First-principles data

Compound, Symmetry, Case, Functional, Remark, ΔE_sub [eV]
libethenite (HCu2PO5), -, "N on the O site (site 2 of 4), 1 in 20", SevenNet-0+D3(BJ) (machine-learned potential), -, 3.72
ordered KBr0.75Cl0.25, "Im-3m, #229", "O on the Br site, 1 in 12", PBE+D3(BJ), doubtful: it includes the strain energy of another functional's geometry, 3.14
B11 ZrAg, P4/nmm, "Au substituting for Ag, 1 in 16", optB86b-vdW, doubtful: it includes the strain energy of another functional's geometry, -0.92
proustite (Ag3AsS3), -, "Pb on the As site, 1 in 4", DFT (PBEsol), -, -0.11
ordered Hg0.5Zn0.5S, "Cm, #8", "Se on the S site (site 3 of 6), 1 in 18", DFT (PBEsol), -, 0.11
B1 PbTe, -, "Bi on the Te site, 1 in 16", DFT (PBEsol), doubtful, 1.26
ZrWN2, "P-6m2, #187", "B on the N site (next to 3 W and 2 Zr), 1 in 16", PET-OMat-S (machine-learned potential), -, 1.22
WMoS2Se2, "P-6m2, #187", "Nb on the W site, 1 in 4", r2SCAN+rVV10, doubtful: it includes the strain energy of another functional's geometry, -1.20
Ti4C3, "R-3m, #166", "N on the C site (6-fold site), 1 in 12", MACE-MPA-0 (machine-learned potential), -, -1.30
Ni4AuCuSn2, "R-3m, #166", "Cd on the Sn site, 1 in 8", r2SCAN meta-GGA, -, 0.54
MoTaS2Se2, P3m1, "Sb substituting for S (next to 3 Ta), 1 in 8", MACE-MPA-0 (machine-learned potential), doubtful: it includes the strain energy of another functional's geometry, 1.87
BaGa2H2, P-3m1, "O substituting for H, 1 in 12", SevenNet-0 (machine-learned potential), -, -2.89